ZrTiGe2O8 (I-4) was studied in DD-r²SCANH, where its calculated band gap equals 4.92 eV. AlCu2(001) (Cmcm) (4.2 Å film) was studied in WC, where its density of states within about 0.2 eV of the Fermi level equals 0.485 states/eV per atom.